{"compound": "ordered SrHf₀.₅Ti₀.₅O₃", "space_group": "Amm2", "method": "PBEsol", "remark": "doubtful: it includes the strain energy of another functional's geometry", "E_form [eV/atom]": -3.34}
{"compound": "Fe₂Si₃", "space_group": "P4̄c2", "method": "PBE", "computed lowest direct band-gap energy E_dir [eV]": 0.239}
{"compound": "TaWN2", "space_group": "Imm2", "method": "AM05", "DOS near E_F (about ±0.2 eV) [states/eV per atom]": 0.344, "mean magnitude of the group velocity on the Fermi surface [10⁵ m/s]": 5.536}
{"compound": "alpha-Si₃N₄", "system": "+2.4% strain along [112̄0], no Poisson relaxation", "method": "PBE", "uniaxial stress σ (positive in tension) [GPa]": 9.020}